Simulation summary

Ni2AuSn4 (R-3m), Li on the Au site (Li_Au), 1 in 4 / SOGGA (remark: doubtful: it includes the strain energy of another functional's geometry) / substitution energy E_sub 0.18 eV
Pd9In2Sb (P4/mmm), Cd on the In site (Cd_In), 1 in 8 / DFT (PBEsol) / substitution energy E_sub 0.86 eV
Nb2PtPd9 (P4/mmm), In substituting for Pd (site 3 of 4), 1 in 18 / MS0 (remark: doubtful: it includes the strain energy of another functional's geometry) / substitution energy E_sub 1.62 eV
Ce2Si7 (Cmmm), Ga on the Si site (Ga_Si) (4-fold site), 1 in 28 / HSE06 hybrid DFT (remark: doubtful: it includes the strain energy of another functional's geometry) / substitution energy E_sub 0.07 eV
GeSi7 (C2/m), P substituting for Ge, 1 in 6 / HSE06 hybrid DFT (remark: doubtful: it includes the strain energy of another functional's geometry) / substitution energy E_sub 0.53 eV
ZrNbV4 (F-43m), Mo on the vanadium site (Mo_V), 1 in 16 / r2SCAN meta-GGA / substitution energy E_sub -0.58 eV
Ba2Pt5Ga4 (Fmmm), Cd on the Ga site (Cd_Ga), 1 in 12 / r2SCAN meta-GGA / substitution energy E_sub 0.77 eV
ScRh6Ga5 (C2/m), Ge on the Ga site (Ge_Ga) (site 3 of 3), 1 in 15 / r2SCAN+SOC (remark: doubtful: it includes the strain energy of another functional's geometry) / substitution energy E_sub 0.99 eV